protonolysis reaction BCl$_{3}$(g) + HI(g) → BCl$_{2}$I(g) + HCl(g) | transition-state theory with Eckart tunneling on ωB97M-V//ωB97X-D3(BJ) (remark: this method missed its lab check on rates) | log10(k$_{∞}$/k$_{coll}$) at 100 °C: -18.8 | log10(k$_{∞}$/k$_{coll}$) at 200 °C: -15.5 | log10(k$_{∞}$/k$_{coll}$) at 300 °C: -13.4 | log10(k$_{∞}$/k$_{coll}$) at 400 °C: -11.8
a-SiO$_{2}$ with a surface OH coverage of 4.1 per nm², reaction O-H* + MoCl5 → O-MoCl4* + HCl at a full inhibitor layer of tris(dimethylamino)(methyl)silane (bound by SiMe(NMe2)3 + H* → SiC5H15N2* + C2H7N; 1.4 per nm²), 1.45 nm² cell, gas at 10 Pa | transition-state theory on rev-vdW-DF2//r2SCAN+rVV10 (remark: not checked against measurements; from a constrained structure, not a true saddle; one patch of a glass that a learned potential made; the slab has a lower form; with estimated vibrations) | base-10 logarithm of the reactive sticking coefficient, 400 °C: -4.9
Mo(110) (clean surface), reaction MeSH → CH3S* + H* (MeSH = methanethiol), 1.12 nm² cell, gas at 10 Pa | transition-state theory on rev-vdW-DF2//r2SCAN+rVV10 (remark: this method missed its lab check on sticking probabilities; an upper limit; no saddle was found) | base-10 logarithm of the reactive sticking coefficient, 250 °C: 0.0
amorphous MoO3 with 4.1 OH per nm² (a model of molybdenum's native oxide), reaction [C4H9O3P]H* + HfCl4 → [C4H9O3P]HfCl3* + HCl at a full inhibitor layer of butylphosphonic acid (bound by BuPO3H2 + OH* → PC4H10O3* + H2O; 3.4 per nm²), 1.46 nm² cell, gas at 10 Pa | transition-state theory on optB88-vdW//r2SCAN+rVV10 (remark: not checked against measurements; from a constrained structure, not a true saddle; one patch of a glass that a learned potential made; with estimated vibrations) | base-10 logarithm of the reactive sticking coefficient, 250 °C: 0.0
bimolecular gas-phase exchange Ga(C$_{2}$H$_{5}$)$_{3}$ + SiH$_{2}$Cl$_{2}$ → Ga(C$_{2}$H$_{5}$)$_{2}$Cl + SiH$_{2}$ClCH$_{2}$CH$_{3}$ | transition-state theory with Eckart tunneling on ωB97M-V//ωB97X-D3(BJ) (remark: not checked against measurements) | log10(k$_{∞}$/k$_{coll}$) at 100 °C: -18.0 | log10(k$_{∞}$/k$_{coll}$) at 200 °C: -15.5 | log10(k$_{∞}$/k$_{coll}$) at 300 °C: -13.9 | log10(k$_{∞}$/k$_{coll}$) at 400 °C: -12.7
Cu(111) (clean surface), reaction SiH3(nBu) → SiH2(nBu)* + H* (SiH3(nBu) = butylsilane), 0.88 nm² cell, gas at 10 Pa | transition-state theory on rev-vdW-DF2//r2SCAN+rVV10 (remark: this method missed its lab check on sticking probabilities; no saddle was found) | base-10 logarithm of the reactive sticking coefficient, 250 °C: 0.0
clean (100) surface of TiN, reaction Ru(EtCp)2 → C14H17Ru* + H* (by C-H scission, on the surface's metal atoms; Ru(EtCp)2 = bis(ethylcyclopentadienyl)ruthenium) at a full inhibitor layer of butanethiol (bound by BuSH → C4H9S* + ½ H2; 5.6 per nm²), 1.78 nm² cell, gas at 10 Pa | transition-state theory on rev-vdW-DF2//r2SCAN+rVV10 (remark: not checked against measurements; from a constrained structure, not a true saddle; the inhibitors move aside, over an unknown barrier; the reference layer relaxed to a lower form; with estimated vibrations) | base-10 logarithm of the reactive sticking coefficient, 250 °C: -41.8
amorphous Al2O3 with 7.2 OH per nm², reaction O-H* + HfCp2Cl2 → O-Hf(C5H5)2Cl* + HCl (HfCp2Cl2 = dichlorobis(cyclopentadienyl)hafnium), 1.11 nm² cell, gas at 10 Pa | transition-state theory on rev-vdW-DF2//r2SCAN+rVV10 (remark: this method missed its lab check on sticking probabilities; no saddle was found; one patch of a glass that a learned potential made; the slab has a lower form; with estimated vibrations) | base-10 logarithm of the reactive sticking coefficient, 250 °C: 0.0
the gas-phase abstraction CoCl2 + CH3 → CoCl + CH3Cl | transition-state theory with Eckart tunneling on ωB97M-V//ωB97X-D3(BJ) (remark: not checked against measurements; part of the path wasn't followed, so the barrier may be higher) | log10(k$_{∞}$/k$_{coll}$) at 100 °C: -5.7 | log10(k$_{∞}$/k$_{coll}$) at 200 °C: -5.1 | log10(k$_{∞}$/k$_{coll}$) at 300 °C: -4.9 | log10(k$_{∞}$/k$_{coll}$) at 400 °C: -4.7
protonolysis reaction MoOCl$_{3}$(g) + HI(g) → MoOCl$_{2}$I(g) + HCl(g) | transition-state theory with Eckart tunneling on ωB97M-V//ωB97X-D3(BJ) (remark: this method missed its lab check on rates) | log10(k$_{∞}$/k$_{coll}$) at 100 °C: -4.6 | log10(k$_{∞}$/k$_{coll}$) at 200 °C: -4.5 | log10(k$_{∞}$/k$_{coll}$) at 300 °C: -4.5 | log10(k$_{∞}$/k$_{coll}$) at 400 °C: -4.4
clean C54-TiSi$_{2}$(001) surface, reaction MoOF4 → MoOF3* + F*, 1.57 nm² cell, gas at 10 Pa | transition-state theory on r2SCAN+rVV10 (remark: this method missed its lab check on sticking probabilities; a lower, reacted state exists; an upper limit; no saddle was found; the slab has a lower form) | base-10 logarithm of the reactive sticking coefficient, 250 °C: 0.0
amorphous Si3N4 with 4.3 NH2 and 4.3 NH per nm², reaction N-H* + MoCl5 → N-MoCl4* + HCl at a full inhibitor layer of 2,2,6,6-tetramethyl-3,5-heptanedione (enol) (bound by Hthd + NH2* → C11H19O2* + NH3; 1.7 per nm²), 1.16 nm² cell, gas at 10 Pa | transition-state theory on rev-vdW-DF2//r2SCAN+rVV10 (remark: not checked against measurements; a higher saddle may lie on the way; from a constrained structure, not a true saddle; its edge-sharing tetrahedra may be unusually reactive; one patch of a glass that a learned potential made; the slab has a lower form; with estimated vibrations) | base-10 logarithm of the reactive sticking coefficient, 400 °C: -15.3
the gas-phase protolysis NbF5 + N2H4 → Nb(NH2NH)F4 + HF | transition-state theory with Eckart tunneling on ωB97M-V//ωB97X-D3(BJ) (remark: this method missed its lab check on rates; the pair may be trapped as a complex) | log10(k$_{∞}$/k$_{coll}$) at 100 °C: -8.0 | log10(k$_{∞}$/k$_{coll}$) at 200 °C: -7.5 | log10(k$_{∞}$/k$_{coll}$) at 300 °C: -7.1 | log10(k$_{∞}$/k$_{coll}$) at 400 °C: -6.8
homogeneous gas-phase silylation step RhCl(PF3)2 + SiH4 → Rh(SiH3)(PF3)2 + HCl | transition-state theory with Eckart tunneling on ωB97M-V//ωB97X-D3(BJ) (remark: not checked against measurements) | log10(k$_{∞}$/k$_{coll}$) at 100 °C: -6.0 | log10(k$_{∞}$/k$_{coll}$) at 200 °C: -5.5 | log10(k$_{∞}$/k$_{coll}$) at 300 °C: -5.1 | log10(k$_{∞}$/k$_{coll}$) at 400 °C: -4.8
protonolysis reaction Ni(CH$_{2}$CHCH$_{2}$)$_{2}$(g) + HCOOH(g) → Ni(CH$_{2}$CHCH$_{2}$)(HCOO)(g) + CH$_{3}$CHCH$_{2}$(g) | transition-state theory with Eckart tunneling on ωB97M-V//ωB97X-D3(BJ) (remark: this method missed its lab check on rates) | log10(k$_{∞}$/k$_{coll}$) at 100 °C: -10.3 | log10(k$_{∞}$/k$_{coll}$) at 200 °C: -9.4 | log10(k$_{∞}$/k$_{coll}$) at 300 °C: -8.7 | log10(k$_{∞}$/k$_{coll}$) at 400 °C: -8.2
gas-phase allyl/hydride exchange Ni(C3H5)Cp + AlH$_{3}$ → Ni(H)Cp + AlH$_{2}$(CH$_{2}$CHCH$_{2}$) | transition-state theory with Eckart tunneling on ωB97M-V//ωB97X-D3(BJ) (remark: not checked against measurements; in ωB97M-V at 300 °C it's limited by the products' separation, so only an upper bound; part of the path wasn't followed, so the barrier may be higher; needs a change of spin, so may be far slower; overstated, as the saddle lies below the reactants) | log10 of the per-collision reaction efficiency for the triplet channel at 100 °C in the high-pressure limit: -6.7 | log10 of the per-collision reaction efficiency for the triplet channel at 200 °C in the high-pressure limit: -4.6 | log10 of the per-collision reaction efficiency for the triplet channel at 300 °C in the high-pressure limit: -3.3 | log10 of the per-collision reaction efficiency for the triplet channel at 400 °C in the high-pressure limit: -2.3
gas-phase reaction Si(CH3)3(N(CH3)2) + Si(NH2)4 → Si(CH3)3(NHSi(NH2)3) + HN(CH3)2, second reactant: a molecular model of an amino group; surface modeled: silicon nitride | transition-state theory with Eckart tunneling on ωB97M-V//ωB97X-D3(BJ) (remark: not checked against measurements) | log10(k$_{∞}$/k$_{coll}$) at 100 °C: -24.6 | log10(k$_{∞}$/k$_{coll}$) at 200 °C: -20.9 | log10(k$_{∞}$/k$_{coll}$) at 300 °C: -18.5 | log10(k$_{∞}$/k$_{coll}$) at 400 °C: -16.7
protonolysis reaction ZrF$_{4}$(g) + CH$_{3}$OH(g) → Zr(CH$_{3}$O)F$_{3}$(g) + HF(g) | transition-state theory with Eckart tunneling on ωB97M-V//ωB97X-D3(BJ) (remark: this method missed its lab check on rates; overstated, as the saddle lies below the reactants) | log10(k$_{∞}$/k$_{coll}$) at 100 °C: -4.4 | log10(k$_{∞}$/k$_{coll}$) at 200 °C: -4.2 | log10(k$_{∞}$/k$_{coll}$) at 300 °C: -4.3 | log10(k$_{∞}$/k$_{coll}$) at 400 °C: -4.3
silylation channel of the gas-phase TiBr$_{4}$ + SiHCl$_{3}$ reaction leading to Ti(SiCl$_{3}$)Br$_{3}$ + HBr | transition-state theory with Eckart tunneling on ωB97M-V//ωB97X-D3(BJ) (remark: not checked against measurements) | log10(k$_{∞}$/k$_{coll}$) at 100 °C: -32.8 | log10(k$_{∞}$/k$_{coll}$) at 200 °C: -26.8 | log10(k$_{∞}$/k$_{coll}$) at 300 °C: -22.9 | log10(k$_{∞}$/k$_{coll}$) at 400 °C: -20.1
gas-phase reaction Al(CH3CH(CH3)O)(CH3)2 + cyclo[CH2SiH2CH2SiH2] → Al(CH2SiH2CH2SiH2OCH(CH3)2)(CH3)2, second reactant: a molecular model of a carbosilane ring of two Si; surface modeled: a low-k organosilicate | transition-state theory with Eckart tunneling on ωB97M-V//ωB97X-D3(BJ) (remark: not checked against measurements; another of the model's groups binds in the highest saddle, which may lie too low; overstated, as the saddle lies below the reactants) | log10(k$_{∞}$/k$_{coll}$) at 100 °C: -6.7 | log10(k$_{∞}$/k$_{coll}$) at 200 °C: -6.8 | log10(k$_{∞}$/k$_{coll}$) at 300 °C: -6.8 | log10(k$_{∞}$/k$_{coll}$) at 400 °C: -6.8
amorphous TiO2 with 4.1 OH per nm², reaction [C4H9S]* + MoO2Cl2 → Cl* + [C4H9S]MoO2Cl at a full inhibitor layer of butanethiol (bound by BuSH + OH* → C4H9S* + H2O; 2.7 per nm²), 1.46 nm² cell, gas at 10 Pa | transition-state theory on HSE06-D3(BJ)//r2SCAN+rVV10 (remark: not checked against measurements; no saddle was found; one patch of a glass that a learned potential made; the products lie above the transition state; with estimated vibrations) | base-10 logarithm of the reactive sticking coefficient, 400 °C: -0.3
gas-phase reaction MoO2Br2 + Si(OH)(OSiH3)3 → MoO2(OH)Br + SiBr(OSiH3)3, second reactant: a molecular model of a lone silanol; surface modeled: silica | transition-state theory with Eckart tunneling on ωB97M-V//ωB97X-D3(BJ) (remark: not checked against measurements) | log10(k$_{∞}$/k$_{coll}$) at 100 °C: -18.4 | log10(k$_{∞}$/k$_{coll}$) at 200 °C: -16.2 | log10(k$_{∞}$/k$_{coll}$) at 300 °C: -14.7 | log10(k$_{∞}$/k$_{coll}$) at 400 °C: -13.6
W(110) (clean surface), reaction Hf(NO3)4 → HfN4O12* (with its ring open) at a full inhibitor layer of acetylacetone (enol) (bound by Hacac → C5H7O2* + ½ H2; 2.7 per nm²), 1.48 nm² cell, gas at 10 Pa | transition-state theory on rev-vdW-DF2//r2SCAN+rVV10 (remark: not checked against measurements; an upper limit; with estimated vibrations) | base-10 logarithm of the reactive sticking coefficient, 250 °C: 0.0
abstraction SiH$_{2}$Cl$_{2}$(g) + SiH$_{3}$(g) → SiH$_{2}$Cl(g) + SiH$_{3}$Cl(g) | transition-state theory with Eckart tunneling on ωB97M-V//ωB97X-D3(BJ) | log10(k$_{∞}$/k$_{coll}$) at 100 °C: -14.6 | log10(k$_{∞}$/k$_{coll}$) at 200 °C: -12.3 | log10(k$_{∞}$/k$_{coll}$) at 300 °C: -10.9 | log10(k$_{∞}$/k$_{coll}$) at 400 °C: -9.8